Simulation summary

* individual gold atom adsorbed on the (100) surface of copper under an equibiaxial compressive strain of 1.5%: r2SCAN+rVV10 (remark: not checked against measurements) hopping diffusion barrier in the easiest direction 0.568 eV, barrier for exchange with a surface atom 1.072 eV
* a single Ir adatom on Al(111) under 1.5% of biaxial compression: r2SCAN+rVV10 (remark: not checked against measurements) hopping diffusion barrier in the easiest direction 0.200 eV, barrier for exchange with a surface atom 0.583 eV
* individual platinum atom adsorbed on the (111) surface of rhodium under an equibiaxial compressive strain of 1.5%: r2SCAN+rVV10 (remark: not checked against measurements; the slab's magnetism may be an artefact) hopping diffusion barrier in the easiest direction 0.201 eV